Computed values

| Compound | System | Method | Remark | Result |
|---|---|---|---|---|
| H-covered Ge(001)-2×1 | neutral Bi atom on Ge's site, 1.28 nm² cell | r2SCAN+rVV10 | a structure isn't fully relaxed | average Bi–host bond length for Bi in the second atomic layer 2.74 Å |
| 2×1-reconstructed clean Si(001) surface at +3.0% biaxial in-plane strain | neutral Bi atom on Si's site, 2.51 nm² cell | r2SCAN+rVV10 | a bare dimer is flat rather than buckled in some state; a structure isn't fully relaxed; includes a rearrangement of the surface; on this stretched face a flat dimer may be lower; the reference has a trapped carrier, so it depends on that one's depth | average length of the Bi–host bonds in the third atomic layer, directly beneath a dimer row 2.86 Å |